[PBEsol on HSE06 geometries] hexagonal gallium nitride, N vacancy defect paired with Cd replacing Ga, charge +1, spin 1/2, about Cs symmetry, nucleus: Ga with 4 N at 1.89 to 1.96 Å, 3.18 Å from the atom with the most spin (remark: this charge is never the stable one; the sign means little, as η is near 1): ⁶⁹Ga quadrupole coupling constant = -13.2 MHz
[PBEsol on HSE06 geometries] β-gallium oxide (space group C2/m, no. 12), W replacing Ga, charge 0, spin 3/2, on the Ga site with 6 O at a mean 2.00 Å, about Cs symmetry, nucleus: Ga with 4 O at 1.82 to 1.86 Å, 3.4 Å from the atom with the most spin, mean of 2 alike: ⁶⁹Ga quadrupole coupling constant = 18.4 MHz, site spin magnetisation (Voronoi-cell integration) = 0.011 electrons